Computed values

monoclinic KFeCr2O8 [C2/m, no. 12], biaxial ε_∥ = -1%, (001) plane by DFT (PBE) → distance from chromium to the furthest atom in its first coordination sphere 1.680 Å, out-of-plane strain normal to (001) 0.861 %
rhombohedral YBiGa2O6 [R3, no. 146] by GW (G₀W₀@PBE) → computed direct band gap 4.282 eV
cubic WFe2Al [Fm-3m, no. 225] by DFT (PBE) (remark: not the ground state) → density 10.68 g/cm³, avg. NN distance r_NN 2.535 Å, lattice constant a 5.853 Å, average of the 8 shortest interatomic distances from the W site 2.535 Å
Zn6S5Se [P3m1] by HSE06@PBE → computed direct band gap 2.760 eV
HgSnSeTe [P4/mmm] by PET-MAD-S 1.6 (machine-learned potential) → mean atomic volume 27.9 Å3/atom
monoclinic K2MgHfO4 [C2/m, no. 12], uniaxial strain ε = -1% along [001] by DFT (PBE) → average electron effective mass 0.79 m0
rhombohedral Li2TaNbSe6 [R3, no. 146] by DFT (PBE) → average electron effective mass 0.35 m0
rock-salt HfC [Fm-3m, no. 225] by DFT (PBEsol) → bulk modulus B 256 GPa; vs measured: bulk modulus = 241 GPa (298 K)
tetragonal ScNiO3 [P4mm, no. 99] by DFT-LDA → average DOS within approximately ±0.2 eV of the Fermi level 0.288 states/eV per atom
Zr3SiO8 [Pmm2], on the lattice of Zr3TiO8 by DFT (PBEsol) → average electron effective mass 0.53 m0
monoclinic MgZnO2 [C2/m, no. 12], uniaxial [001] strain of +2%, laterally clamped by DFT (PBEsol) → avg. NN distance r_NN 2.123 Å, minimum first-shell coordination distance d_min of Zn 2.140 Å, distance from zinc to the furthest atom in its first coordination sphere 2.160 Å
ZnPd5Br2, atomically thin sheet by WC → average DOS within approximately ±0.2 eV of the Fermi level 0.818 states/eV per atom
Mn3Pd [Pm-3m] by DFT (PBEsol) (remark: not the ground state) → mean atomic volume 11.4 Å3/atom
Mg3ZnO4 [P4/mmm], at 10 GPa by DFT (PBEsol) → volumetric change -5.183 %
rhombohedral Lu3GaO6 [R3, no. 146] by MACE-MPA-0+D3(BJ) (machine-learned potential) → formation energy -3.41 eV per atom
Zr2Nb2WRe [C2/m] by r2SCAN meta-GGA → average DOS within approximately ±0.2 eV of the Fermi level 0.579 states/eV per atom
trigonal Sr3HfTi2O9 [P-3m1, no. 164] by optB86b-vdW → average electron effective mass 0.60 m0
orthorhombic V2Se5 [Cmmm, no. 65] by DFT (PBE) → formation energy -0.29 eV per atom
trigonal CoAg [P3m1, no. 156], biaxial ε_∥ = -1.5%, (0001) plane by DFT (PBEsol) → average DOS within approximately ±0.2 eV of the Fermi level 0.520 states/eV per atom, Fermi-surface average of v_F 5.277 10⁵ m/s, spin polarisation of the electronic states near the Fermi level -42.51 %, largest local magnetic moment (spin contribution) 1.767 Bohr magnetons, strain energy E_s 7.040 meV/atom, average in-plane stress (tensile positive) -5.621 GPa
monoclinic NaAg4I5 [C2/m, no. 12] by revTPSS → computed band-gap energy 1.46 eV
rhombohedral C3Si2 [R3m, no. 160], biaxially strained by +1.5% in the (0001) plane, cell otherwise fixed by r2SCAN meta-GGA → computed band-gap energy 0.77 eV
rhombohedral YGaN2 [R-3m, no. 166], in the unit cell of YInN2 by HSE06@PBE → computed band-gap energy 1.94 eV
orthorhombic VSnS4 [Cmmm, no. 65], at 2 GPa by MS2 → average DOS within approximately ±0.2 eV of the Fermi level 0.240 states/eV per atom, spin polarisation of the electronic states near the Fermi level 64.96 %, largest local magnetic moment (spin contribution) 1.271 Bohr magnetons
Cd3S2Se [P3m1], +2% uniaxial strain along [0001] by Stillinger-Weber (force field) → mean atomic volume 26.1 Å3/atom